* monoclinic NiRh3Zn6 in P21/m, monoclinic: r2SCAN Ni 3d partial density of states at the Fermi level per eV per Ni atom 0.42, Rh 4d partial density of states at the Fermi level per eV per Rh atom 0.40, Zn 3d partial density of states at the Fermi level per eV per Zn atom 0.010
* orthorhombic AlGeSc in Pnma, orthorhombic: r2SCAN Sc 3d partial density of states at the Fermi level per eV per Sc atom 0.53, Al 3p partial density of states at the Fermi level per eV per Al atom 0.14, Ge 4s partial density of states at the Fermi level per eV per Ge atom 0.035, Ge 4p partial density of states at the Fermi level per eV per Ge atom 0.14
* orthorhombic Al5CaPdRh in Imm2, orthorhombic: r2SCAN Ca 3d partial density of states at the Fermi level per eV per Ca atom 0.34, Rh 4d partial density of states at the Fermi level per eV per Rh atom 0.46, Pd 4d partial density of states at the Fermi level per eV per Pd atom 0.17, Al 3p partial density of states at the Fermi level per eV per Al atom 0.38
* tetragonal CaRh2Si2 in I4/mmm, tetragonal: r2SCAN Ca 3d partial density of states at the Fermi level per eV per Ca atom 0.23, Rh 4d partial density of states at the Fermi level per eV per Rh atom 0.25, Si 3p partial density of states at the Fermi level per eV per Si atom 0.22
* trigonal I3La4Pt2 in P-3m1, trigonal: r²SCAN+rVV10 La 5d partial density of states at the Fermi level per eV per La atom 1.08, La 4f partial density of states at the Fermi level per eV per La atom 0.13, Pt 5d partial density of states at the Fermi level per eV per Pt atom 0.056, I 5p partial density of states at the Fermi level per eV per I atom 0.066
* orthorhombic GaLa2Pt9 in Cmmm, orthorhombic: r2SCAN La 5d partial density of states at the Fermi level per eV per La atom 0.30, La 4f partial density of states at the Fermi level per eV per La atom 0.051, Pt 5d partial density of states at the Fermi level per eV per Pt atom 0.43, Ga 4s partial density of states at the Fermi level per eV per Ga atom 0.054, Ga 4p partial density of states at the Fermi level per eV per Ga atom 0.30
* monoclinic AgCu3 in C2/m, monoclinic: r2SCAN Cu 3d partial density of states at the Fermi level per eV per Cu atom 0.098, Ag 4d partial density of states at the Fermi level per eV per Ag atom 0.048
* tetragonal AuGa3Pt4Y2 in P-4m2, tetragonal: r2SCAN Y 4d partial density of states at the Fermi level per eV per Y atom 0.57, Pt 5d partial density of states at the Fermi level per eV per Pt atom 0.18, Au 5d partial density of states at the Fermi level per eV per Au atom 0.094, Ga 4s partial density of states at the Fermi level per eV per Ga atom 0.059, Ga 4p partial density of states at the Fermi level per eV per Ga atom 0.36